First-principles data

compound & space group & theory & remark & result \\
\hline
CoFe$_2$Pd & Fm-3m, no. 225 & r²SCAN & - & maximum local magnetic moment 3.24 Bohr magnetons; magnetization 1.95 T; magnitude of the spin polarization at the Fermi level 79 %; energy of the lowest non-ferromagnetic order relative to the ferromagnetic state 145.1 meV per magnetic atom \\
F$_6$GdMnNa & P3, no. 143 & GGA-PBE & - & maximum local magnetic moment 6.82 Bohr magnetons; magnetization 0.00 T; energy of the lowest non-ferromagnetic order relative to the ferromagnetic state -2 meV per magnetic atom \\
gersdorffite-P213 (AsNiS) & - & r²SCAN & the magnetic order is undecided & maximum local magnetic moment 0.36 Bohr magnetons; magnetization 0.10 T; magnitude of the spin polarization at the Fermi level 27 %; energy of the lowest non-ferromagnetic order relative to the ferromagnetic state 1 meV per magnetic atom \\
Ti3Ta5V16 & P-43m & r²SCAN & the magnetic order is undecided & maximum local magnetic moment 0.20 Bohr magnetons; magnetization 0.15 T; magnitude of the spin polarization at the Fermi level 33 %; energy of the lowest non-ferromagnetic order relative to the ferromagnetic state 2 meV per magnetic atom \\